Calculated properties

With DFT-LDA, we obtain for the (110) CoNiAl2 surface (P4/mmm, tetragonal) (8.0 Å thin film) (remark: doubtful: it includes the strain energy of another functional's geometry) a surface energy σ of 2.23 J m-2.
With r²SCAN, we obtain for the (110) Pb4CdTe5 surface (I4/m, tetragonal) (14.2 Å thin film) a surface energy σ of 0.27 J m-2.
Calculations on the (100) surface of HfZr2Ti3N6 (C2/m) (14.0 Å film) with r²SCAN yield a surface energy σ of 2.64 J m-2.
Calculations on the (11-20) surface of greenockite (cadmium sulfide) (6.2 Å thin film) with Stillinger-Weber (force field) yield a surface energy σ of 0.92 J m-2.
With MACE-MPA-0 (machine-learned potential), we obtain for the (100) NiPb3P4 surface (I-42m, tetragonal) (14.8 Å thin film) a surface energy σ of 0.12 J m-2.
Experiment gives Ag (Fm-3m) a mean surface energy of 1.14 J/m² (crystal-vapour). With r2SCAN+D3(BJ), we obtain for the (0001) surface of hcp Ag (P63/mmc) (9.5 Å film) (remark: doubtful: it includes the strain energy of another functional's geometry) a surface energy σ of 1.27 J m-2.
Calculations on the (10-10) surface of wurtzite AlP (P63mc) (6.7 Å film) with CHGNet 0.3.0+D3(BJ) (machine-learned potential) yield a surface energy σ of 0.74 J m-2.
Calculations on the (100) orthorhombic zinc chloride surface (12.8 Å thin film) with GGA-PBE (remark: doubtful: it includes the strain energy of another functional's geometry) yield a surface energy σ of 0.24 J m-2.
Calculations on the (110) FeSi-type PtAl surface (10.4 Å thin film) with PW91 (remark: doubtful: it includes the strain energy of another functional's geometry) yield a surface energy σ of 1.81 J m-2.
Calculations on the (110) AlBAs2 surface (C2/m, monoclinic) (3.5 Å thin film) with DFT-LDA (remark: doubtful: it includes the strain energy of another functional's geometry) yield a surface energy σ of 0.88 J m-2.
With GGA-PBE, we obtain for the (110) CuAl surface (P4/mmm, tetragonal) (6.2 Å thin film) a surface energy σ of 1.14 J m-2.
When SiO2 (quartz, P3121) is measured, the mean surface energy is 0.78 J/m² (powder). Calculations on the (0001) surface of low quartz (silica) (12.7 Å thin film) with PBEsol+D3(BJ) (remark: doubtful: it includes the strain energy of another functional's geometry) yield a surface energy σ of 2.52 J m-2.